{"formula": "ordered HfS₀.₅Se₀.₅Te", "sg": "P3m1, trigonal", "case": "in the Mo₂SSeTe₂ lattice", "xc": "DFT-LDA", "electronic density of states near the Fermi level (within about 0.2 eV) [states/eV per atom]": 0.856}
{"formula": "ZrMoS₅", "sg": "I4mm, tetragonal", "xc": "GGA-PBEsol", "electronic density of states near the Fermi level (within about 0.2 eV) [states/eV per atom]": 0.522}
{"formula": "ThCr2Si2-type SrPd₂Sb₂", "sg": "I4/mmm, tetragonal", "case": "(001) biaxial strain, ε∥ = +1.5%, ε⊥ = 0", "xc": "PET-MAD-S 1.6 (machine-learned potential)", "strain energy [meV per atom]": 4.771, "average of the two in-plane principal stresses (tension taken as positive) [GPa]": 2.083}
{"formula": "Fe3Al", "sg": "Fm-3m", "xc": "GGA-PBEsol", "computed electronic band gap [eV]": 0.00, "observed": "band gap = 0 eV (metallic, no gap)"}
{"formula": "SiGe₂N₄", "sg": "I4̄2d, tetragonal", "case": "(001) in-plane biaxial strain of -1.5%", "xc": "PBEsol+D3(BJ)", "direction-averaged optical dielectric constant": 5.320, "static refractive index n(0) averaged over directions": 2.307, "ne − no": 0.021}
{"formula": "NaAgClBr", "sg": "R3m, rhombohedral", "case": "(0001) biaxial strain, ε∥ = +1.5%, ε⊥ = 0", "xc": "GGA-PBEsol", "strain energy [meV per atom]": 2.022, "average of the two in-plane principal stresses (tension taken as positive) [GPa]": 1.090}
{"formula": "MoSe₂", "case": "ultrathin sheet, in-plane strain: +2%, biaxial", "xc": "GGA-PBEsol", "conduction band minimum below the vacuum level [eV]": 4.09}
{"formula": "HfGeO₄", "sg": "P4̄m2, tetragonal", "xc": "GGA-PBEsol", "average electron effective mass [m₀]": 0.24}
{"formula": "FeCoPdNi", "sg": "Pmmm, orthorhombic", "case": "(100) in-plane biaxial strain of -1.5%", "xc": "GGA-PBEsol", "remark": "doubtful", "⟨vF⟩ [10⁵ m/s]": 3.459}
{"formula": "YSc2N3", "sg": "P-3m1", "case": "+1% uniaxial strain along [0001]", "xc": "GGA-PBE", "minimum optical phonon frequency ω_min at the Γ point (imaginary modes negative) [cm^-1]": 139.8}
{"formula": "ordered Hf₀.₄Zr₀.₆N", "sg": "C2/m, monoclinic", "case": "(010) in-plane biaxial strain of -1.2%", "xc": "GGA-PBEsol", "electronic density of states near the Fermi level (within about 0.2 eV) [states/eV per atom]": 0.314, "strain energy [meV per atom]": 5.838, "average of the two in-plane principal stresses (tension taken as positive) [GPa]": -6.606}
{"formula": "Gd₂O₃", "sg": "P3̄m1, trigonal", "case": "in the La₂O₃ lattice", "xc": "HSEsol", "magnetization M [Bohr magnetons per atom]": 2.80}
{"formula": "ordered Sn₀.₂₅Ge₀.₁₂₅Si₀.₆₂₅", "sg": "Pmm2, orthorhombic", "xc": "GGA-PBEsol", "unit-cell parameter a [angstrom]": 4.037, "b [angstrom]": 8.123, "unit-cell parameter c [angstrom]": 5.751, "density [g/cm³]": 3.966, "nearest-neighbor distance averaged over all atoms [angstrom]": 2.425}
{"formula": "InGa₃Al₂As₆", "sg": "C2, monoclinic", "xc": "GGA-PBE", "cell volume per atom [Å³ per atom]": 24.7}
{"formula": "ZnS", "sg": "P6₃/mmc, hexagonal", "xc": "DFT-LDA", "computed electronic band gap [eV]": 0.34, "observed": "ZnS (phase not stated): band gap = 3.67 eV (bulk)"}
{"formula": "TiNiSi₄", "sg": "R3̄m, rhombohedral", "case": "under uniaxial strain of -4.5% in the [11̄00] direction", "xc": "GGA-PBEsol", "electronic density of states near the Fermi level (within about 0.2 eV) [states/eV per atom]": 0.339, "strain energy [meV per atom]": 14.20, "uniaxial normal stress (compression negative) [GPa]": -6.686}